* trigonal lithium metaniobate, copper at the niobium position: hybrid DFT (HSE06) (remark: this method missed its lab check on levels) emission FWHM at 300 K for electron capture in charge state -2 0.73 eV
* GaAl7N8 (Cm), iridium at the gallium position, an ordered alloy: hybrid DFT (HSE06) emission FWHM at 300 K for electron capture in charge state +1 0.61 eV